Simulation summary

## Pnma GeSe(100) on P21/c La2Si2O7(001)
r2SCAN+rVV10 results
work of separation: 0.625 J/m²
shortest distance across: 1.94 Å
interface dipole: 1.38 eV

## Fm-3m Pt(110) on P63/mmc AgCoO2(10-10), fit 2
r2SCAN+rVV10 results
remark: this method failed a lab check: work of separation
work of separation: 1.90 J/m²

## LaAlO3(10-14) (R-3c)/SrO(100) (Fm-3m) interface, fit 2
r2SCAN+rVV10 results
work of separation: 0.833 J/m²
shortest distance across: 2.34 Å
interface dipole: 2.01 eV

## Nb4N5(001) (I4/m)/V3Si(100) (Pm-3n) interface
r2SCAN+rVV10 results
work of separation: 3.66 J/m²
shortest distance across: 1.98 Å
contact potential: -0.716 eV

## V2C(110) (Pbcn)/Hf(10-11) (P63/mmc) interface
r2SCAN+rVV10 results
work of separation: 4.44 J/m²
shortest distance across: 2.24 Å
contact potential: -0.694 eV

## CoAl(110) (Pm-3m)/Te2SO7(110) (Pmn21) interface, fit 2
r2SCAN+rVV10 results
remark: this method failed a lab check: work of separation
work of separation: 1.59 J/m²

## F-43m ScPtSb(100) on R-3m AgInO2(01-12)
r2SCAN+rVV10 results
work of separation: 1.65 J/m²
shortest distance across: 1.97 Å
interface dipole: -0.366 eV

## Mo5Si3(100) (I4/mcm)/TiW(100) (Fd-3m) [bcc (100)] interface
r2SCAN+rVV10 results
work of separation: 4.53 J/m²
shortest distance across: 2.36 Å
contact potential: 0.704 eV